transition-state theory on HSE06-D3(BJ)//r2SCAN+rVV10 gives the reaction O-Hf(OMe)3* + H → O-Hf(OMe)2* + MeOH (ligand's removal by a hydrogen atom; following O-H* + Hf(OMe)4 → O-Hf(OMe)3* + MeOH; the grafted Hf is bonded to one O and one OH of the surface) on α-cristobalite SiO2(101) with single silanols (one OH per surface Si) at 4.9 per nm² (slab model with a 1.63 nm² lateral cell) (remark: not checked against measurements; the products lie above the transition state) a log₁₀ of the rate of crossing the barrier from the gas, per free site, in s⁻¹, at p = 1 Torr and T = 100 °C of -1.7, a log₁₀ of the rate of crossing the barrier from the gas, per free site, in s⁻¹, at p = 1 Torr and T = 200 °C of -0.3, a log₁₀ of the rate of crossing the barrier from the gas, per free site, in s⁻¹, at p = 1 Torr and T = 300 °C of 0.6 and a log₁₀ of the rate of crossing the barrier from the gas, per free site, in s⁻¹, at p = 1 Torr and T = 400 °C of 1.2.

transition-state theory on r2SCAN+rVV10 predicts that the etch step (*Ge)(*GeH)(*Si)Si(OH) + H2O(g) → (*GeH)(*Si)Si(OH)2 + *GeH (H2O breaking the Si-Ge back bond) on H-terminated Si0.5Ge0.5(100)-(2×1) with one H per dimer atom (initial coordination shell of Si: O at 1.66 Å, Si at 2.36 Å, two Ge at 2.40 and 2.47 Å, rupture of the 2.40 Å bond, supercell area 1.22 nm²) (remark: this method missed its lab check on barriers; one random arrangement of the alloy) has a base-10 logarithm of the reaction rate in s⁻¹ per unoccupied site, starting from the gaseous reactant at 1 Torr and 25 °C of -14.3, a base-10 logarithm of the reaction rate in s⁻¹ per unoccupied site, starting from the gaseous reactant at 1 Torr and 250 °C of -7.5, a base-10 logarithm of the reaction rate in s⁻¹ per unoccupied site, starting from the gaseous reactant at 1 Torr and 600 °C of -3.8, a decadic logarithm of the barrier-crossing rate constant in s⁻¹ from the adsorbed state at 25 °C of -12.6, a decadic logarithm of the barrier-crossing rate constant in s⁻¹ from the adsorbed state at 250 °C of -2.5 and a decadic logarithm of the barrier-crossing rate constant in s⁻¹ from the adsorbed state at 600 °C of 2.9.

transition-state theory on r2SCAN+rVV10 predicts that the etch step (*Si)2(*SiH)SiBr + HF(g) → (*Si)2SiBrF + *SiH2 (HF breaking the Si-Si dimer bond) on Si(100)(2×1) with two H atoms per dimer (one on each Si) (simulation box with 1.18 nm² in-plane area) (remark: this method missed its lab check on barriers) has a base-10 logarithm of the reaction rate in s⁻¹ per unoccupied site, starting from the gaseous reactant at 1 Torr and 25 °C of -18.7, a base-10 logarithm of the reaction rate in s⁻¹ per unoccupied site, starting from the gaseous reactant at 1 Torr and 250 °C of -9.4, a base-10 logarithm of the reaction rate in s⁻¹ per unoccupied site, starting from the gaseous reactant at 1 Torr and 600 °C of -4.2, a decadic logarithm of the barrier-crossing rate constant in s⁻¹ from the adsorbed state at 25 °C of -14.8, a decadic logarithm of the barrier-crossing rate constant in s⁻¹ from the adsorbed state at 250 °C of -3.1 and a decadic logarithm of the barrier-crossing rate constant in s⁻¹ from the adsorbed state at 600 °C of 3.1.

transition-state theory on r2SCAN+rVV10 predicts that the etch step (*Ge)2(*GeH)GeH + HBr(g) → (*Ge)2GeHBr + *GeH2 (HBr breaking the Ge-Ge dimer bond) on Ge(100)(2×1) with two H atoms per dimer (one on each Ge) (simulation box with 1.28 nm² in-plane area) (remark: this method missed its lab check on barriers; a lower path may exist) has a base-10 logarithm of the reaction rate in s⁻¹ per unoccupied site, starting from the gaseous reactant at 1 Torr and 25 °C of -13.4, a base-10 logarithm of the reaction rate in s⁻¹ per unoccupied site, starting from the gaseous reactant at 1 Torr and 250 °C of -6.3, a base-10 logarithm of the reaction rate in s⁻¹ per unoccupied site, starting from the gaseous reactant at 1 Torr and 600 °C of -2.4, a decadic logarithm of the barrier-crossing rate constant in s⁻¹ from the adsorbed state at 25 °C of -6.6 and a decadic logarithm of the barrier-crossing rate constant in s⁻¹ from the adsorbed state at 250 °C of 1.4.